[r²SCAN+rVV10] a-SiO2 with 4.1 F atoms/nm², etch step (*O)3SiF + HF(g) + HF(g) → (*O)2SiF2 + *OH + HF(g) (HF breaking the Si-O back bond, with a second HF as the proton's relay), cleavage of the 1.64 Å bond of the Si initially coordinated by F at 1.56 Å and O at 1.61, 1.62 and 1.64 Å, cell area 1.45 nm² (remark: not checked against measurements; one patch of a glass that a learned potential made; one site of one small amorphous model; the surface is metastable, as it has a lower form): co-adsorption energy of both molecules before reaction (negative if bound) = -0.88 eV, reaction energy (from the separated reactants to the separated products) = -1.23 eV, reaction energy (from the separated reactants to the separated products, at the best site found) = -1.32 eV, reaction energy (from the separated reactants to the adsorbed products, before desorption) = -1.64 eV, desorption energy of the gaseous product = 0.41 eV